Calculated properties

one Mg atom on defect-free freestanding single-layer 1T-TiS2, where the adatom comes to rest
functional: r2SCAN+rVV10
remark: the spin state depends on the k-mesh
Hirshfeld moment on Mg: 0.00 μB
total magnetic moment: 0.98 μB